Computed values

BaSrMnZn₂As₂O₂ (I4mm)
functional: MACE-MPA-0 (machine-learned potential)
elastic stiffness coefficient c44: 32.07 GPa
Poisson's ratio (Hill): 0.275
v_L (polycrystal): 4.424 km s⁻¹
transverse acoustic velocity v_T in polycrystalline form: 2.466 km s⁻¹
Debye temperature from elastic wave velocities: 307.0 K

CaAl₂Te₄ (P4̄2m)
functional: PET-OMAD-S (machine-learned potential)
elastic stiffness coefficient c44: 1.96 GPa
Poisson's ratio (Hill): 0.402

TiCr₂AlC₂ (P6₃/mmc)
functional: MACE-MPA-0 (machine-learned potential)
elastic stiffness coefficient c44: 145.6 GPa
Poisson's ratio (Hill): 0.232
v_L (polycrystal): 8.658 km s⁻¹
transverse acoustic velocity v_T in polycrystalline form: 5.117 km s⁻¹
Debye temperature from elastic wave velocities: 765.8 K

ZnTaNi₂ (P4/mmm)
functional: SevenNet-l3i5 (machine-learned potential)
elastic stiffness coefficient c44: 62.42 GPa
Poisson's ratio (Hill): 0.394
v_L (polycrystal): 4.572 km s⁻¹
transverse acoustic velocity v_T in polycrystalline form: 1.911 km s⁻¹
Debye temperature from elastic wave velocities: 273.2 K

4H-SiC (P6₃mc)
functional: GFN1-xTB (tight binding)
elastic stiffness coefficient c44: 114.0 GPa
Poisson's ratio (Hill): 0.229
calculated Vickers hardness (empirical relation): 20.39 GPa
v_L (polycrystal): 11.41 km s⁻¹
transverse acoustic velocity v_T in polycrystalline form: 6.768 km s⁻¹
Debye temperature from elastic wave velocities: 994.6 K
experimental value: C44 = 169 GPa (hexagonal (4H, 6H), single crystal, one value given for both 4H and 6H), Poisson's ratio = 0.14 (4H, single crystal, 298 K), Knoop hardness = 23.9 GPa (4-layer polytype, ceramic, 300 g load, mixed 4H/6H, powder with 0.98 wt% O, 3.12 g/cm3), longitudinal speed of sound = 13.5 km/s (4H), Debye temperature = 1300 K (4H, 300 K); SiC (phase not stated): transverse speed of sound = 7640 m/s (ceramic, density 3.1 g/cm3, acoustic microscopy pulse echo)

Mo₃GaC₂ (P6₃/mmc), using the Cr₃GaC₂ cell parameters
functional: PET-OMat-S (machine-learned potential)
elastic stiffness coefficient c44: 271.6 GPa
Poisson's ratio (Hill): 0.369
v_L (polycrystal): 8.419 km s⁻¹
transverse acoustic velocity v_T in polycrystalline form: 3.834 km s⁻¹
Debye temperature from elastic wave velocities: 590.4 K

Mn₂Ni₃Zn (P3̄m1)
functional: PET-OMat-S (machine-learned potential)
elastic stiffness coefficient c44: 39.51 GPa
Poisson's ratio (Hill): 0.391
v_L (polycrystal): 5.200 km s⁻¹
transverse acoustic velocity v_T in polycrystalline form: 2.201 km s⁻¹
Debye temperature from elastic wave velocities: 322.7 K

LaRhH6 (R-3m)
functional: MACE-MPA-0 (machine-learned potential)
elastic stiffness coefficient c44: 23.70 GPa
Poisson's ratio (Hill): 0.284
v_L (polycrystal): 4.607 km s⁻¹
transverse acoustic velocity v_T in polycrystalline form: 2.530 km s⁻¹
Debye temperature from elastic wave velocities: 397.2 K

BaSrSe2O8 (P-3m1)
functional: SevenNet-0 (machine-learned potential)
elastic stiffness coefficient c44: 19.89 GPa
Poisson's ratio (Hill): 0.351
v_L (polycrystal): 4.123 km s⁻¹
transverse acoustic velocity v_T in polycrystalline form: 1.975 km s⁻¹
Debye temperature from elastic wave velocities: 245.9 K

Sc₅Sb₃S (P6₃/mcm)
functional: PET-OMAD-S (machine-learned potential)
elastic stiffness coefficient c44: 45.31 GPa
Poisson's ratio (Hill): 0.236
v_L (polycrystal): 5.160 km s⁻¹
transverse acoustic velocity v_T in polycrystalline form: 3.031 km s⁻¹
Debye temperature from elastic wave velocities: 365.0 K

Ta₈Ge (I4/mmm), using the Ta₈In cell parameters
functional: PET-OMat-S (machine-learned potential)
elastic stiffness coefficient c44: 63.19 GPa
Poisson's ratio (Hill): 0.379

NbRu₈ (I4/mmm)
functional: PET-OMat-S (machine-learned potential)
elastic stiffness coefficient c44: 170.1 GPa
Poisson's ratio (Hill): 0.295
v_L (polycrystal): 6.149 km s⁻¹
transverse acoustic velocity v_T in polycrystalline form: 3.318 km s⁻¹
Debye temperature from elastic wave velocities: 454.1 K

InAlSe2 (R-3m)
functional: SevenNet-0 (machine-learned potential)
elastic stiffness coefficient c44: 14.68 GPa
Poisson's ratio (Hill): 0.312
v_L (polycrystal): 3.511 km s⁻¹
transverse acoustic velocity v_T in polycrystalline form: 1.835 km s⁻¹
Debye temperature from elastic wave velocities: 212.8 K

Mn₃Fe₄ (I4/mmm)
functional: MACE-MPA-0 (machine-learned potential)
elastic stiffness coefficient c44: 130.4 GPa
Poisson's ratio (Hill): 0.207
v_L (polycrystal): 5.085 km s⁻¹
transverse acoustic velocity v_T in polycrystalline form: 3.091 km s⁻¹
Debye temperature from elastic wave velocities: 454.5 K

NiCu₆ (R3̄)
functional: EAM (force field)
elastic stiffness coefficient c44: 47.55 GPa
Poisson's ratio (Hill): 0.321
v_L (polycrystal): 4.844 km s⁻¹
transverse acoustic velocity v_T in polycrystalline form: 2.485 km s⁻¹
Debye temperature from elastic wave velocities: 365.0 K

MnRhAu (P4/nmm)
functional: MACE-MPA-0 (machine-learned potential)
elastic stiffness coefficient c44: 64.09 GPa
Poisson's ratio (Hill): 0.353
v_L (polycrystal): 3.969 km s⁻¹
transverse acoustic velocity v_T in polycrystalline form: 1.890 km s⁻¹
Debye temperature from elastic wave velocities: 252.1 K

YTi₂BiO₆ (I4mm)
functional: PET-OMat-S (machine-learned potential)
elastic stiffness coefficient c44: 2.50 GPa
Poisson's ratio (Hill): 0.431

Ta2RuSi2 (P4/mbm)
functional: PET-OMat-S (machine-learned potential)
elastic stiffness coefficient c44: 119.6 GPa
Poisson's ratio (Hill): 0.261
v_L (polycrystal): 5.836 km s⁻¹
transverse acoustic velocity v_T in polycrystalline form: 3.321 km s⁻¹
Debye temperature from elastic wave velocities: 443.6 K

Ta7Si (I4/mmm)
functional: MACE-MPA-0 (machine-learned potential)
elastic stiffness coefficient c44: 57.55 GPa
Poisson's ratio (Hill): 0.412
v_L (polycrystal): 4.076 km s⁻¹
transverse acoustic velocity v_T in polycrystalline form: 1.576 km s⁻¹
Debye temperature from elastic wave velocities: 205.5 K

NiAg₇ (I4/mmm)
functional: MACE-MPA-0 (machine-learned potential)
elastic stiffness coefficient c44: 45.79 GPa
Poisson's ratio (Hill): 0.351
v_L (polycrystal): 3.617 km s⁻¹
transverse acoustic velocity v_T in polycrystalline form: 1.733 km s⁻¹
Debye temperature from elastic wave velocities: 225.1 K

Ti4CoAg (P4/mmm)
functional: EAM (force field)
remark: doubtful: it relaxed to a cell whose proportions differ from the given one's by over 8%
elastic stiffness coefficient c44: 62.08 GPa
Poisson's ratio (Hill): 0.352
v_L (polycrystal): 5.090 km s⁻¹
transverse acoustic velocity v_T in polycrystalline form: 2.431 km s⁻¹
Debye temperature from elastic wave velocities: 318.8 K

V₂GaB (P6₃/mmc), using the V₂GaC cell parameters
functional: MACE-MPA-0 (machine-learned potential)
elastic stiffness coefficient c44: 135.9 GPa
Poisson's ratio (Hill): 0.322
v_L (polycrystal): 6.963 km s⁻¹
transverse acoustic velocity v_T in polycrystalline form: 3.570 km s⁻¹
Debye temperature from elastic wave velocities: 520.5 K

Sc₂IrCo (P4/mmm)
functional: PET-OMat-S (machine-learned potential)
elastic stiffness coefficient c44: 70.62 GPa
Poisson's ratio (Hill): 0.295
v_L (polycrystal): 5.075 km s⁻¹
transverse acoustic velocity v_T in polycrystalline form: 2.739 km s⁻¹
Debye temperature from elastic wave velocities: 360.0 K

Zr₃TiC₂Pb₂ (P3m1)
functional: PET-MAD-S 1.6 (machine-learned potential)
elastic stiffness coefficient c44: 72.23 GPa
Poisson's ratio (Hill): 0.201
v_L (polycrystal): 4.722 km s⁻¹
transverse acoustic velocity v_T in polycrystalline form: 2.888 km s⁻¹
Debye temperature from elastic wave velocities: 362.8 K

KTlBa2Br6 (R3)
functional: PET-OMAD-S (machine-learned potential)
elastic stiffness coefficient c44: 3.94 GPa
Poisson's ratio (Hill): 0.396
v_L (polycrystal): 2.168 km s⁻¹
transverse acoustic velocity v_T in polycrystalline form: 0.900 km s⁻¹
Debye temperature from elastic wave velocities: 87.82 K

WNi7 (P-6m2)
functional: HSE06 hybrid DFT
remark: doubtful: a missing or small moment may come from starting with too little spin, or none
elastic stiffness coefficient c44: 66.01 GPa

Li₃AgSc₈Ni₄ (I4/mmm)
functional: PET-OMat-S (machine-learned potential)
elastic stiffness coefficient c44: 35.06 GPa
Poisson's ratio (Hill): 0.279
v_L (polycrystal): 4.995 km s⁻¹
transverse acoustic velocity v_T in polycrystalline form: 2.766 km s⁻¹
Debye temperature from elastic wave velocities: 347.1 K

Rh₇Au₂ (P3̄1m)
functional: SevenNet-l3i5 (machine-learned potential)
elastic stiffness coefficient c44: 51.62 GPa
Poisson's ratio (Hill): 0.373
v_L (polycrystal): 4.678 km s⁻¹
transverse acoustic velocity v_T in polycrystalline form: 2.105 km s⁻¹
Debye temperature from elastic wave velocities: 285.6 K

Ba₅Sb₂OTe (P4/mmm)
functional: MACE-MPA-0 (machine-learned potential)
elastic stiffness coefficient c44: 13.21 GPa
Poisson's ratio (Hill): 0.265
v_L (polycrystal): 3.329 km s⁻¹
transverse acoustic velocity v_T in polycrystalline form: 1.882 km s⁻¹
Debye temperature from elastic wave velocities: 183.1 K

Sc₆FeSe₂ (P6̄2m)
functional: SevenNet-0 (machine-learned potential)
elastic stiffness coefficient c44: 30.67 GPa
Poisson's ratio (Hill): 0.346
v_L (polycrystal): 4.909 km s⁻¹
transverse acoustic velocity v_T in polycrystalline form: 2.384 km s⁻¹
Debye temperature from elastic wave velocities: 295.1 K

Fe₃CoPtNi (P4mm)
functional: EAM (force field)
remark: doubtful: it relaxed to a cell whose proportions differ from the given one's by over 8%
elastic stiffness coefficient c44: 120.5 GPa
Poisson's ratio (Hill): 0.342

AuCN (R3m)
functional: vdW-DF-C09
elastic stiffness coefficient c44: -1.43 GPa